## Pd₃CrTi₄ (space group #123)
r2SCAN results
absorptive part of the interband relative permittivity at 3 eV: 16
absorptive part of the interband relative permittivity at 5 eV: 10

## InGa5Sn4 (space group P4/mmm)
r2SCAN results
absorptive part of the interband relative permittivity at 3 eV: 5.6
absorptive part of the interband relative permittivity at 5 eV: 1.6

## Ca2Pd4CuAs3 (space group P-4m2)
r2SCAN results
absorptive part of the interband relative permittivity at 0.5 eV: 53
absorptive part of the interband relative permittivity at 0.75 eV: 30
absorptive part of the interband relative permittivity at 1 eV: 24
absorptive part of the interband relative permittivity at 1.25 eV: 20
absorptive part of the interband relative permittivity at 1.5 eV: 16
absorptive part of the interband relative permittivity at 2 eV: 13

## NiAuZn (space group P21/m)
r2SCAN results
absorptive part of the interband relative permittivity at 3 eV: 11
absorptive part of the interband relative permittivity at 5 eV: 6.9

## Nb4GaC2Sb (space group P-6m2)
r2SCAN results
absorptive part of the interband relative permittivity at 3 eV: 16
absorptive part of the interband relative permittivity at 5 eV: 11

## Ru₅Hf₄Mg (space group #123)
r2SCAN results
absorptive part of the interband relative permittivity at 0.5 eV: 31
absorptive part of the interband relative permittivity at 0.75 eV: 13
absorptive part of the interband relative permittivity at 1 eV: 12
absorptive part of the interband relative permittivity at 1.25 eV: 13
absorptive part of the interband relative permittivity at 1.5 eV: 16
absorptive part of the interband relative permittivity at 2 eV: 20

## Al₇Ag₄ (space group #8)
r2SCAN results
absorptive part of the interband relative permittivity at 0.5 eV: 153
absorptive part of the interband relative permittivity at 0.75 eV: 99
absorptive part of the interband relative permittivity at 1 eV: 59
absorptive part of the interband relative permittivity at 1.25 eV: 39
absorptive part of the interband relative permittivity at 1.5 eV: 30
absorptive part of the interband relative permittivity at 2 eV: 21

## AlRuSc₂ (space group #123)
r2SCAN results
absorptive part of the interband relative permittivity at 3 eV: 16
absorptive part of the interband relative permittivity at 5 eV: 9.4

## Nb3InBi5 (space group P6/mmm)
r²SCAN+rVV10 results
absorptive part of the interband relative permittivity at 3 eV: 18
absorptive part of the interband relative permittivity at 5 eV: 8.4

## Ga₂PdCa₂ (space group #12)
r2SCAN results
absorptive part of the interband relative permittivity at 0.5 eV: 73
absorptive part of the interband relative permittivity at 0.75 eV: 51
absorptive part of the interband relative permittivity at 1 eV: 34
absorptive part of the interband relative permittivity at 1.25 eV: 24
absorptive part of the interband relative permittivity at 1.5 eV: 18
absorptive part of the interband relative permittivity at 2 eV: 13

## Zn₂AgMg (space group #59)
r2SCAN results
absorptive part of the interband relative permittivity at 0.5 eV: 70
absorptive part of the interband relative permittivity at 0.75 eV: 36
absorptive part of the interband relative permittivity at 1 eV: 25
absorptive part of the interband relative permittivity at 1.25 eV: 20
absorptive part of the interband relative permittivity at 1.5 eV: 21
absorptive part of the interband relative permittivity at 2 eV: 34

## La2RhZn3 (space group Pmm2)
r2SCAN results
absorptive part of the interband relative permittivity at 0.5 eV: 116
absorptive part of the interband relative permittivity at 0.75 eV: 78
absorptive part of the interband relative permittivity at 1 eV: 45
absorptive part of the interband relative permittivity at 1.25 eV: 29
absorptive part of the interband relative permittivity at 1.5 eV: 23
absorptive part of the interband relative permittivity at 2 eV: 13